First-principles data

formula, symmetry, case, method, remark, result
an isolated pair of neutral K and Sr atoms, -, "lowest electronic state found, spin-unrestricted", scalar-relativistic r²SCAN, "spin-contaminated, so the true ground state's may differ", N↑ − N↓ at 0.9 Å separation 1
antipolar Pbca phase of HfO₂ with 6.25% Ti substitution on the cation sublattice, -, "clamped to the polar phase's (111) plane at 0% biaxial strain, in its own lowest orientation, one quasi-random Hf30Ti2O64 cell", LDA, not checked against measurements, "short lattice constant of the pseudocubic cell 4.939 Å; pseudocubic lattice parameter bpc, with apc ≤ bpc ≤ cpc 4.987 Å; longest pseudocubic lattice parameter 5.166 Å"
SrAg₅, "P6/mmm, #191", -, PBEsol, not checked against measurements, a-axis Drude plasma energy squared 30.1 eV²; c-axis Drude plasma energy squared 62.3 eV²
YCl₂(H₂O)-OY(OH)₂(H₂O)(aq), -, "before any attack on the bond shown by the dash, its lowest tautomer has a proton moved", B3LYP-D4/C-PCM, -, distance between the central Y and the leaving O 2.193 Å
O-site F in amorphous In-Ga mixed oxide ([In]:[Ga] = 3:1), -, "at an O site originally bonded to Ga at 1.97 Å, In at 2.12 Å, In at 2.19 Å, In at 2.32 Å", HSE06, a learned potential made the glass; not checked against measurements; one site in one model, "O-vacancy filling reaction energy vs. ½F₂ (q_empty = +2, q_filled = +1, EF at CBM, favorable below zero) -3.86 eV"
a free-standing (001) film of 6 cation layers cut from anatase (I41/amd) TiO2, -, "2×2 cell, with 6 H2O taken up on each face per 57 Å² cell", r²SCAN+rVV10, this method missed its lab check, "surface energy σ (mean of both faces, relative to the crystal and free H2O at 0 K) -0.50 J/m²; mean H₂O uptake energy per molecule, relative to the adsorbate-free film (negative if downhill) -1.104 eV"
the first intermediate in the aqueous cleavage of the Si-O bond of Si(OSiH3)(OH)F-OSiH3 (a cluster model of SiO2) by water, -, "3 further explicit waters, in pure water, associative path; at this point: adduct", B3LYP-D4/C-PCM, -, distance between the central Si and the leaving O 1.651 Å
α-GeSe, "Pnma, #62", Mo on the Ge site, HSE06, this charge state isn't settled, "d_min(Mo–Se), q = +1 2.54 Å; Mo off-site displacement, q = +1 0.81 Å; d_min(Mo–Se), q = 0 2.58 Å; Mo off-site displacement, q = 0 0.93 Å; d_min(Mo–Ge), q = -1 2.50 Å; Mo off-site displacement, q = -1 0.96 Å"
amorphous Si₃N₄ with 4.3×10¹⁴ cm⁻² NH₂ and 4.3×10¹⁴ cm⁻² NH, -, "reaction [C2H3O2]* + Hf(OiPr)4 → OiPr* + [C2H3O2]Hf(OiPr)3 (Hf(OiPr)4 = tetraisopropoxohafnium) at a full inhibitor layer of acetic acid (bound by AcOH + NH2* → C2H3O2* + NH3; 4.3 per nm²), less one molecule per cell,, 1.16 nm² cell", optB88-vdW//r²SCAN+rVV10, not checked against measurements; its edge-sharing tetrahedra may be unusually reactive; one patch of a glass that a learned potential made; the slab has a lower form, "adsorbed-product state energy with respect to the isolated reactants -1.49 eV; reaction energy including product desorption, relative to the separated reactants -0.43 eV"
"bare, unpassivated (001) surface of the C54 polymorph of TiSi₂", -, "S atom (bonded to H and C, and to Ti of the surface) of intact adsorbed MeSH, coverage 0.64 per nm²", r²SCAN ΔSCF on r²SCAN+rVV10 geometries, "its lab check passed, but had no case like this; the thin slab distorts; the surface is metastable, as it has a lower form", sulfur 2p3/2 electron binding energy below the Fermi level after calibration against a single experimental peak 164.07 eV
Ti₂N, "P4₂/mnm, #136", "one O atom captured by the Ti monovacancy, O next to 5 Ti and 2 N", r²SCAN+rVV10 on rescaled r²SCAN geometries, not checked against measurements, "interstitial O–vacancy binding energy without zero-point correction (positive = attractive) 0.42 eV; O–vacancy binding energy (relative to interstitial O, positive for attraction, with r2SCAN ZPE correction) 0.42 eV"
wurtzite AlN alloyed with Y at 50% of the cation sites, -, "stress-free, one quasi-random Al24Y24N48 cell", LDA, the same calculation in r2SCAN+rVV10 missed its lab check, kt^2 24.5 %
Ru2NbAl, Fm-3m, r2SCAN structure, r²SCAN + SOC, "its Fermi surface is small, so slight doping could change this greatly; it has a gap, or nearly one, in some functional, so may be no metal", vF (Fermi-surface average) 3.60 ×10⁵ m/s
otherwise H-covered Si(001)-2×1, -, "reaction Si3H8(g) → Si2H5* + SiH3* (dissociative adsorption) at the two atoms of one dimer (bare Si and bare Si), 2.36 nm² cell", RPBE//r²SCAN+rVV10, r2SCAN+rVV10 missed its lab check on barriers; a lower path may exist, "transition-state energy relative to the adsorbed state 0.48 eV; transition-state energy relative to the separated reactants 0.67 eV; energy barrier of the reverse step 2.40 eV; Ea,overall (largest energy increase from any state to a later one) 0.67 eV"
gas-phase ion-pair formation e⁻ + InMe3(NH3) → InMe3⁻ + NH3⁺ + e⁻, -, -, CCSD(T)//ωB97X-D3(BJ), not checked against measurements, thermochemical threshold Eth(0 K) 10.51 eV
monoclinic HfO2, P21/c, "Mn on Hf's site, charge +2, spin 5/2, about C1 symmetry, nucleus: Mn with 6 O at 1.83 to 2.05 Å, part of the defect and with the most spin", r²SCAN on HSE06 geometries, -, ∫(ρ↑ − ρ↓) dV over the atom's Voronoi cell 2.820 electrons
a-In–Ga–Zn–O with cation ratio In:Ga:Zn = 4:2:3, -, "Zn atom (bonded to 4 O; 3.68 Å from the defect) at an O vacancy holding one H (charge +1; as H on metal; the missing O was bonded to 1 In, 1 Ga and 1 Zn; nearest metals Ga at 1.9 Å, Zn at 2.3 Å, In at 2.6 Å, Zn at 3.0 Å and In at 3.5 Å)", HSE06 on r²SCAN geometries, such values missed their lab check; a learned potential made the glass, ⁶⁷Zn NMR quadrupolar coupling parameter C_Q 28.7 MHz
gas-phase dissociation BMeF → BMe + F, -, -, CCSD(T)//ωB97X-D3(BJ), not checked against measurements, "bond strength (BDE, 0 K) 5.85 eV"
HfO2 on Si(001), -, O atom (bonded to 3 Hf at 2.10 to 2.14 Å; 3.4 Å from the defect's centre; 2.3 Å into the amorphous HfO2 from the interface) at a Si dangling bond (backed by three Si) with P in place of the Si (charge 0; 0.5 Å into the Si from the interface) in a stack, r²SCAN ΔSCF on HSE06 geometries, atoms' shifts narrowly missed their lab check; one small model of the interface, "O 1s BE shift (reference: mean peak position inside the amorphous HfO₂, defect absent) -0.09 eV"
RuAl, Pm-3m, "Nb on Al's site at the antiphase boundary on (110), with a shift of 1/2[1-11], after sliding sideways from the ideal structure", RPBE on r²SCAN geometries, not checked against measurements, "segregation energy at the site closest to the fault plane (negative = bound) 0.102 eV; minimum segregation energy among sites near the fault, negative if attractive 0.006 eV"
"Al,Ta co-doped antipolar orthorhombic Pbca HfO₂ with 12.5% Al and 12.5% Ta on the cation sites", -, "stress-free, one quasi-random Hf24Al4Ta4O64 cell", r²SCAN+rVV10, -, Bader charge of Al (average) 2.60 e; Bader charge of Hf (average) 2.73 e; Bader charge of Ta (average) 3.04 e; Bader charge of O (average) -1.38 e
gas-phase reaction BMe → B + Me, -, -, CCSD(T)//PBE0-D3(BJ), not checked against measurements, ΔH_diss(298 K) of the bond 376.1 kJ mol⁻¹
Si(CH₃)(OH)(a) → CH₃(a) + SiOH(a) on the ruthenium (0001) surface, -, -, optB88-vdW//rev-vdW-DF2, not checked against measurements, reaction energy at infinite separation of the adsorbed species -0.17 eV
YCd₃, "Cmcm, #63", "r2SCAN structure, axes c < a < b", r²SCAN + SOC, -, "a-axis ρ₀λ figure of merit in the constant-mean-free-path approximation 20.1 ×10⁻¹⁶ Ω m²; product of bulk resistivity and electron mean free path for current along b, with constant mean free path 17.9 ×10⁻¹⁶ Ω m²; ρλ along the c axis at constant λ 11.9 ×10⁻¹⁶ Ω m²; ρλ (constant λ, from direction-averaged σ) 15.9 ×10⁻¹⁶ Ω m²"
a-In–Ga–Zn–O with cation ratio In:Ga:Zn = 2:1:2, -, "O atom (bonded to 1 In and 2 Ga; 3.10 Å from the defect) at interstitial H (charge -1; as H on metal; nearest metals Ga at 1.7 Å, In at 1.9 Å, In at 3.0 Å, Ga at 3.0 Å and In at 3.2 Å)", HSE06 on r²SCAN geometries, such values missed their lab check; a learned potential made the glass; usually not the lowest form at this charge, nuclear quadrupole coupling constant C_Q of ¹⁷O 4.93 MHz
HfZrO₄, "Pc, #7", "S on the O site, polar orthorhombic phase, Hf and Zr in alternate (001) planes, charge +2, on the O site with 2 Hf at 2.04 to 2.13 Å and 1 Zr at 2.17 Å", r2SCAN, -, net Bader charge of one oxygen atom located 1.7 Å from the centre of the defect -1.19 e; average partial charge from Bader analysis of 2 hafnium atoms 2.4 Å away from the defect center 2.55 e; net Bader charge of one zirconium atom located 2.5 Å from the centre of the defect 2.60 e; average partial charge from Bader analysis of 3 oxygen atoms 2.7 Å away from the defect center -1.33 e; average partial charge from Bader analysis of 2 oxygen atoms 2.8 Å away from the defect center -1.31 e; net Bader charge of one oxygen atom located 3.0 Å from the centre of the defect -1.34 e
gas-phase ion-pair formation e⁻ + Si(NH2)(OMe)2 → Si(NH2)(OMe)⁺ + OCH3⁻ + e⁻, -, -, PBE0-D3(BJ)//ωB97X-D3(BJ), not checked against measurements, thermochemical threshold Eth(0 K) 9.57 eV
polar Pca2₁ Hf₀.₅Zr₀.₅O₂ containing Sc on 6.25% of cation sites together with compensating O-site vacancies on 1.56% of O sites, -, "(001) film at -2% biaxial strain, one quasi-random Hf15Zr15Sc2O63 cell, uniform polarization reversal through the tetragonal structure", HSE06 on r²SCAN+rVV10 geometries, -, calculated band gap Eg (at the transition state) 5.49 eV
reaction of the silicon oxynitride model cluster Si(OSiH₃)₂(OH)-NHSiH₃ with HF in water to break the Si–N bond, -, "3 further explicit waters, etchant at 1 mol/L, associative path", ωB97M-V/C-PCM//B3LYP-D4, this method missed its lab check, "Gibbs energy change ΔG for forming the prereaction complex from the separated reactants at 25 °C 32.2 kJ mol⁻¹; ΔG‡(TS1) vs. separated reactants (Si–F formation + H transfer, 25 °C) 61.0 kJ mol⁻¹; free energy of intermediate 1 (adduct) at 25 °C with respect to the separated reactants 54.5 kJ mol⁻¹; G_rel of intermediate 2 (adduct, 25 °C, reference: reactants at infinite separation) 3.7 kJ mol⁻¹; TS3 free energy vs. free reactants (Si-N bond rupture, 25 °C) -0.1 kJ mol⁻¹; G(product complex) − G(separated reactants) at 25 °C -13.3 kJ mol⁻¹"
polar orthorhombic ZrO₂ (space group 29) with a cation-site Ti fraction of 6.25%, -, "(001) film at -3% biaxial strain, one quasi-random Zr30Ti2O64 cell, uniform polarization reversal through the tetragonal structure", HSE06 on r²SCAN+rVV10 geometries, not checked against measurements, ΔEsw (switching barrier) 49.2 meV per formula unit
AlN, "P6₃mc, #186", "recoil event initiated on the nitrogen sublattice, wurtzite structure, bonded to 4 Al, 192-atom cell at 0 K, kicked along [-0.79 -0.21 1 -0.34], 40° from pointing at a bonded neighbour, on a line that passes 1.2 Å from the Al atom 1.5 Å ahead, one trajectory after a recoil of 29.7 eV", HSE06 on r²SCAN geometries, not checked against measurements, E_stored (relaxed defect configuration) 9.14 eV
gas-phase dissociative ionization e⁻ + ZrF4(NMe3) → ZrF3(NMe3)⁺ + F + 2 e⁻, -, -, r²SCAN-D4//ωB97X-D3(BJ), not checked against measurements, thermochemical threshold Eth(0 K) 12.25 eV